With r2SCAN meta-GGA, we obtain for YMgPt in P-62m, No. 189 a DOS at the Fermi level (SOC included) of 0.76 per eV per atom and an atomization energy per atom with SOC of 4.64 eV per atom.

Calculations on Pd2GaAl8 in C2/m, No. 12 with r2SCAN meta-GGA yield a magnitude of CQ(Ga) of 25.9 MHz and a highest ν_NQR(Ga) of 14.0 MHz.

With r2SCAN+rVV10, we obtain for K2CaPbSb2 in Ibam, No. 72 an E_above_hull of 45 meV atom⁻¹, an E_coh of 2.79 eV per atom, a density of 4.15 g/cm^3 and a ΔHf (incl. SOC) of -0.652 eV per atom.

With HSE06 hybrid DFT, we obtain for TaWO4 in Cmmm a calculated band gap of 0.52 eV.

Calculations on Y3NbO7 in P-1, No. 2 with r2SCAN meta-GGA yield a single-crystal elastic constant C45 of 11.6 GPa, a single-crystal elastic constant C46 of -0.1 GPa and a single-crystal elastic constant C56 of 4.2 GPa.

With r2SCAN meta-GGA, we obtain for Mg6ZrSn in Amm2, No. 38 an intraband plasma frequency of 3.64 eV, a √⟨v_F²⟩ of 5.30 ×10⁵ m/s, a ρ0λ product of 21.3 ×10⁻¹⁶ Ω m², a plasma frequency along the direction where it is lowest of 3.46 eV, a maximum plasma energy ħω_p of 3.91 eV and an electrical resistivity times electron mean free path (ρ·λ) for transport along the best axis of 18.9 ×10⁻¹⁶ Ω m².

Calculations on LaSc2Ga6 in P6/mmm, No. 191 with r2SCAN meta-GGA yield a Ga–Ga nearest-neighbor distance of 2.35 angstrom, a shortest Sc–Ga bond length of 3.14 angstrom and a shortest La–Ga bond length of 3.18 angstrom.

With r2SCAN shifted to the HSE06 gap, we obtain for GaAsO4 in I41md a calculated absorption onset energy minus bandgap of 0.59 eV, a direct absorption edge (α = 10 μm⁻¹) of 4.56 eV, an α_direct at λ = 589 nm of 0.00 per μm and a limiting efficiency of a 0.5-micrometre-thick solar cell based on the direct absorption spectrum of 4.5 %.